Within r2SCAN, a Si dangling bond (backed by two Si and one Ge, a model of the Pb1 centre) near the interface of SiO2 on Si0.5Ge0.5(001) strained to Si (1.0 Å into the Si0.5Ge0.5 from interface 1, total charge 0, reaction: Si• + H2O → Si-OH + H) (remark: one path at one site in one model; the released atom ends up bonded, not free; an end point may not be fully relaxed; not checked against measurements) is found to have a forward barrier of 1.76 eV.
the solution-phase oxidation by HO$_2$⁻ of the Si–Si linkage in Si(SiH$_3$)(OH)$_2$–SiH$_3$ (a cluster mimicking silicon, with water as solvent) (4 further explicit waters, etchant at 1 mol/L, multistep oxidation) was studied in PBE0-D3(BJ)/SMD//B3LYP-D4 (remark: this method missed its lab check; the change with temperature is unreliable), where its log10 of the Eyring rate per bond in s⁻¹ (80 °C, 1 mol/L of etchant) equals 6.5.
Within r2SCAN+rVV10, HfO$_2$:Pr (18.8 cat%) in the monoclinic P21/c phase with compensating V_O on 4.69% of sites (stress-free, one quasi-random Hf26Pr6O61 cell) (remark: not checked against measurements) is found to have a shortest edge of the pseudocubic cell of 5.190 Å, a middle edge of the pseudocubic cell of 5.248 Å and a longest edge of the pseudocubic cell of 5.326 Å.
Within PBEsol ΔSCF on r2SCAN geometries, Y on the La site next to an O interstitial in hexagonal lanthanum oxide (charge +2, on the O site with 4 La at 2.37 to 2.45 Å, atom: O with 1 O at 1.47 Å, 1 Y at 2.33 Å and 3 La at 2.48 to 3.21 Å, part of the defect) (remark: such values missed their lab check) is found to have a core-level O 1s binding-energy shift (relative to the mean over O's sites in the perfect crystal) of 2.98 eV.
Within rev-vdW-DF2, Si3H8 adsorbed on Ru/Si-terminated CsCl-type RuSi(110) precovered with 3.1 PF3 per nm² (0.97 nm² cell) (remark: an adsorbate has partly split; it may split as it lands) is found to have a net Bader charge on the adsorbate of 0.40 e, a work function change on adsorption of -0.19 eV and a highest harmonic wavenumber of the adsorbate of 2199 cm-1.
S on the N site next to Zr on the Al site in aluminum nitride (charge -1, spin 1/2, about C1 symmetry, nucleus: Al with 4 N at 1.86 to 1.96 Å, 2.68 Å from the atom with the most spin) was studied in HSE06 (remark: the ground state is unsure; the isotropic part lacks core polarization), where its principal ²⁷Al hyperfine value (smallest in size) equals -1.20 MHz, its principal ²⁷Al hyperfine value (middle in size) equals -8.50 MHz and its principal ²⁷Al hyperfine value (largest in size) equals -9.39 MHz.
Within rev-vdW-DF2, a bilayer of BiTeCl (Te-Bi-Cl from the bottom) in AbC AbC stacking (sites lettered from the bottom, anions in capitals) (remark: not checked against measurements) is found to have a valence band maximum relative to the vacuum above of -7.046 eV and a conduction band minimum relative to the vacuum above of -6.126 eV.
Within HSE06 on r2SCAN geometries, an In atom (bonded to 6 O at 2.13 to 2.30 Å) in amorphous In-Zn mixed oxide with a molar In-to-Zn ratio of 5:1 (defect-free, quenched sample 7) (remark: such values missed their lab check, which had only other elements; a learned potential made the glass) is found to have a quadrupole coupling C_Q of ¹¹⁵In of 163 MHz.
an Ag adatom on Ir(100) was studied in transition-state theory on RPBE with r2SCAN+rVV10's prefactor (remark: the same calculation in r2SCAN+rVV10 missed its lab check on barriers), where its rate per path of hopping in the easiest direction (25 °C) equals 990000 s⁻¹, its rate per path of hopping in the easiest direction (100 °C) equals 1.9e+07 s⁻¹, its rate per path of hopping in the easiest direction (250 °C) equals 5.4e+08 s⁻¹ and its rate per path of hopping in the easiest direction (400 °C) equals 3.5e+09 s⁻¹.
Within HSE06, Bi on Se's site in α-GeSe (Pnma) (remark: a further charge may be stable; not checked against measurements) is found to have a lowest stable charge of -1 e.
AlH(CH$_3$)$_2$ on Al/Ir-terminated IrAl(110) with 2.9 preadsorbed CH$_2$CHCH$_2$ per nm² (1.02 nm² cell) was studied in r2SCAN+rVV10//rev-vdW-DF2 (remark: the same calculation in rev-vdW-DF2 missed its lab check on clean surfaces; a bond is so stretched that an adsorbate may be little more than its pieces; it may split as it lands), where its change in adsorption energy from the clean surface (positive if weaker) equals -0.08 eV.
Within PBEsol, La–Y co-doped polar o-phase HfO$_2$ (Pca2_1) with La on 3.12% and Y on 3.12% of cation sites, compensated by vacancies on 1.56% of O sites (stress-free, one quasi-random Hf30LaYO63 cell) (remark: not checked against measurements) is found to have a lattice constant a of 5.247 Å, a lattice constant b of 5.034 Å and a lattice constant c of 5.075 Å.
Within HSE06, S on the O site next to Sn on the Si site in α-quartz silica (charge -1, spin 1/2, about C1 symmetry, nucleus: Sn with 3 O at 1.98 to 2.01 Å and 1 S at 2.49 Å, part of the defect and with the most spin) (remark: the isotropic part lacks core polarization) is found to have a principal ¹¹⁹Sn hyperfine value (smallest in size) of -12690 MHz, a principal ¹¹⁹Sn hyperfine value (middle in size) of -12770 MHz and a principal ¹¹⁹Sn hyperfine value (largest in size) of -13275 MHz.
N on the O site next to Ti on the Hf site in monoclinic hafnium oxide (No. 14) (charge 0, spin 1/2, on the O site with 3 Hf at a mean 2.08 Å, about C1 symmetry, nucleus: O with 3 Hf at 2.04 to 2.14 Å, 2.8 Å from the atom with the most spin) was studied in HSE06 (remark: this charge is never the stable one), where its net p spin on the atom (in its PAW sphere) equals 0.019 electrons.
A Si atom (in C4H12NSi; bonded to 2 H and N, and to O of the surface) of the adsorbed product of the step O-H* + SiH2(NEt2)2 → O-SiH2(NEt2)* + HNEt2 on Ge(100)-(2×1) with one OH and one H coadsorbed on each dimer in a non-alternating arrangement along the row (coverage 0.78 per nm²) was studied in HSE06 ΔSCF on r2SCAN+rVV10 geometries (remark: its lab check passed, but had no case like this; the product may have lower forms), where its core-level Si 2p3/2 binding energy (from the vacuum level of the adsorbate-free surface, calibrated to one measured line) equals 105.91 eV.
palladium impurity at the CSL Σ3 (112)[1$\bar{1}$0] symmetric tilt boundary in face-centred cubic rhodium (one solute atom per 0.71 nm²) was studied in r2SCAN (remark: this method missed its lab check), where its segregation energy from a substitutional site in bulk Rh (negative if bound) (most stable site) equals -0.19 eV.
Within HSE06, B on Ga's site next to In on Ga's site in wurtzite GaN (P63mc) (charge +1, spin 1/2, about C1 symmetry, nucleus: B with 3 N at 1.51 to 1.54 Å, part of the defect, 2.78 Å from the atom with the most spin) (remark: in a test radical the isotropic part was over 25% off the all-electron value) is found to have an isotropic ¹¹B hyperfine coupling a of -0.08 MHz and an axial ¹¹B hyperfine coupling b (A∥ = a + 2b) of 0.68 MHz.
O on N's site next to O on N's site in h-BN (P63/mmc) (at the measured lattice, charge +1, spin 1/2, about Cs symmetry, nucleus: N with 3 B at 1.44 Å, 3.11 Å from the atom with the most spin) was studied in r2SCAN on HSE06 geometries, where its quadrupole coupling eQVzz/h of ¹⁴N equals -0.10 MHz and its net spin on the atom (in its Voronoi cell) equals 0.047 electrons.
Within r2SCAN, an O atom (bonded to 4 Zn; 2.78 Å from the defect) at an O vacancy holding one H (charge -1; as H on metal; the missing O was bonded to 1 Ga and 3 Zn; nearest metals Ga at 1.6 Å, Zn at 1.7 Å, Zn at 2.1 Å, Zn at 2.2 Å and Zn at 3.0 Å) in amorphous Ga-Zn mixed oxide with a molar Ga-to-Zn ratio of 1:5 (remark: such values missed their lab check; a learned potential made the glass; it may ionize in a larger cell; metals trap two of the electrons, and in HSE06 such forms are almost never as stable as charge +1) is found to have a quadrupole coupling C_Q of ¹⁷O of -1.81 MHz and a field-gradient asymmetry η of 0.40.
Within PW6B95-D3(BJ)//ωB97X-D3(BJ), an intermediate of the gas-phase ligand exchange ScCp2Cl + Al(CH3)3 → Sc(CH3)Cp2 + Al(CH3)2Cl (singlet, with both the old and the new bonds) (remark: not checked against measurements) is found to have an enthalpy at 298 K relative to the separated reactants of -121.1 kJ/mol.
Ru on the Ti site in tetragonal strontium titanate (charge -1, spin 1/2, about C4h symmetry, nucleus: O with 1 Ti at 1.84 Å, 1 Ru at 2.03 Å and 4 Sr at 2.75 to 2.78 Å, 2.03 Å from the atom with the most spin, mean of 2 alike) was studied in PBEsol on HSE06 geometries (remark: some of the distortion may be the host's own), where its isotropic ¹⁷O hyperfine coupling a equals -0.10 MHz, its axial ¹⁷O hyperfine coupling b (A∥ = a + 2b) equals 0.67 MHz, its quadrupole coupling eQVzz/h of ¹⁷O equals -2.80 MHz and its net spin on the atom (in its Voronoi cell) equals 0.001 electrons.
a shorted capacitor of wurtzite Al0.67Sc0.33N (0001) on Pt(111) and under W-ended WN(0001) (8 cation planes thick, ordered alloy with zigzag chains of the rarer cation, fcc Pt and NiAs-type WN strained to fit the film, abrupt single-domain model, at the top electrode) was studied in TASK on r2SCAN+rVV10 geometries (remark: the same calculation in r2SCAN+rVV10 missed its lab check; includes any change in the interface's bonding), where its change in the electron barrier on polarization switching (pointing away from the electrode minus toward it) equals -0.82 eV.
the 0/−1 couple of [WOF$_4$(H$_2$O)] in water was studied in r2SCAN-D4/SMD//B3LYP-D4 with 12 explicit outer waters (remark: the method's mean absolute error on like measurements is 0.30 V), where its standard reduction potential vs SHE equals -0.20 V.
A C atom (in C9H9O3Ru; bonded to O and Ru, and to Pt of the surface; C-O 1.17 Å, C-Ru 2.00 Å, C-surface Pt 2.04 Å) of the adsorbed product of the step Ru(dmbd)(CO)3 → C9H9O3Ru* + H* (Ru(dmbd)(CO)3 dissociates at a C-H bond of one of the diene's methyls; dmbd = 2,3-dimethylbutadiene) on Pt(111), with a quarter layer of O in fcc hollows (2×2) (coverage 0.94 per nm²) was studied in RPBE ΔSCF on r2SCAN+rVV10 geometries (remark: its lab check passed, but had no case like this; the program warned about the relaxation's electronic state; the product may have lower forms), where its core-level C 1s binding energy (from the Fermi level, calibrated to one measured line) equals 286.02 eV.
Within optB88-vdW//rev-vdW-DF2, the reaction cyclo[CH$_2$CH$_2$CH$_2$CH$_2$CH$_2$]* → cyclo[CH$_2$CH$_2$CH$_2$CH$_2$CH]* + H* on Si/Ti-terminated C54-TiSi$_2$(131) (axes a < b < c) (remark: the same calculation in rev-vdW-DF2 missed its lab check) is found to have an activation barrier from the adsorbed reactant of 0.77 eV and an energy of the transition state relative to the gas-phase reactant of -0.07 eV.
Within rev-vdW-DF2, Al(CH$_3$)$_2$(ads) on Al$_3$Ti(110) (Al-term., 3.6 N(CH$_3$)$_2$/nm² preadsorbed) (1.4 nm² cell) (remark: the layer rearranges into a higher form than its reference, and a lower one may exist; an adsorbed state may be short-lived) is found to have a net Bader charge on the adsorbate of -0.01 e, a work function change on adsorption of 0.30 eV and a highest harmonic wavenumber of the adsorbate of 3043 cm-1.
Y-substituted ZnO in the zinc blende structure, 8.33% of cation sites, charge-balanced by empty cation sites (4.17% of cation sites) (stress-free, one quasi-random Zn42Y4O48 cell) was studied in r2SCAN+rVV10 (remark: not checked against measurements), where its lattice constant a equals 4.543 Å.
Within r2SCAN, an In atom (bonded to 5 O and 1 H; to 6 O without the defect; 1.99 Å from the defect) at an O vacancy holding one H (charge +1; as H on metal; the missing O was bonded to 4 In; nearest metals In at 1.9 Å, In at 2.1 Å, In at 2.4 Å, In at 2.6 Å and In at 3.3 Å) in amorphous In-Zn mixed oxide with a molar In-to-Zn ratio of 2:1 (remark: not checked against measurements; a learned potential made the glass; without the cell's charged background, about 0.2 eV higher per unit of positive charge; with the core hole its sign may differ) is found to have an initial-state In 1s binding-energy shift (relative to its element's mean in the defect-free film) of -0.29 eV and an initial-state In 1s binding-energy shift (relative to the same atom without the defect) of 0.47 eV.
Within r2SCAN, H_i defect in amorphous In-Al-Zn oxide, cation ratio In:Al:Zn = 3:1:2 (charge -1, as a hydroxyl whose O is bonded to Zn at 2.00 Å, In at 2.24 Å, In at 2.37 Å, with the next O 2.25 Å from H) (remark: a learned potential made the glass; this method's wavenumbers just missed their lab check) is found to have a harmonic O-H stretch wavenumber of 3578 cm-1, a O-H bond length of 0.976 Å and a Bader charge of H of 0.60 e.
Within r2SCAN, Sc on the Nb site in ferroelectric lithium niobate (No. 161) (remark: this charge state isn't settled) is found to have a distance from the Sc atom to its nearest neighbour, O (charge +4) of 1.93 Å, a displacement of the Sc atom from the lattice site (charge +4) of 0.47 Å, a distance from the Sc atom to its nearest neighbour, O (charge +2) of 1.97 Å, a displacement of the Sc atom from the lattice site (charge +2) of 0.28 Å, a distance from the Sc atom to its nearest neighbour, O (charge +1) of 1.96 Å and a displacement of the Sc atom from the lattice site (charge +1) of 0.57 Å.
Within optB88-vdW on rev-vdW-DF2 geometries, an ordered monolayer of the thiol C12H10S (R-SH → RS* + H*, R = biphenyl-4-yl, H* on a surface anion) on bare rutile SnO$_2$(110) (remark: not checked against measurements; sensitive to the slab's thickness; a small difference, which magnifies errors) is found to have a reaction energy per added molecule (on going from 2.33 to 3.11 per nm², negative if favourable) of -1.8 eV and a reaction energy per added molecule (on going from 3.11 to 4.66 per nm², negative if favourable) of -1.3 eV.
Within PBEsol on rescaled r2SCAN geometries, cleavage fracture on (111) planes in cadmium selenide (No. 216) (with a stepped cut in a cell of 8.67 × 8.67 Å at 60°) (remark: not checked against measurements; may depend on the slab's thickness) is found to have a relaxed work of separation (both faces together, for the lowest structure found in r2SCAN) of 0.912 J/m².